Trimethylgallium adsorbed on a full inhibitor layer of aniline (bound by aniline → C6H6N* + ½ H2; 4.5 per nm²), less one molecule per cell, on pristine (100) surface of TiN (1.78 nm² cell) was studied in optB88-vdW//r2SCAN+rVV10 (remark: not checked against measurements), where its molecular adsorption energy (negative if bound) equals -0.91 eV.